* NiB [I4_1/amd], (1 1 0) surface plane, 4.1 Å thin film: r2SCAN+rVV10 E_vac − E_F 5.39 eV
* MnFe4 [R-3m], (0001) surface plane, 4.0 Å thin film: HSE06 electronic DOS in a window of about ±0.2 eV centered on the Fermi energy 0.405 states/eV per atom, spin polarization near E_F -38.06 %, largest atomic spin magnetic moment 3.662 μ_B
* NbRh2Pd [P4/mmm], Au substituting for Pd, 1 in 8: PET-MAD-S 1.6 (machine-learned potential) substitution energy 0.52 eV
* Ti3Ta [Imm2], (1 0 0) surface plane, 5.6 Å thin film: HSE06 (remark: doubtful: it includes the strain energy of another functional's geometry) E_surf 2.16 J/m²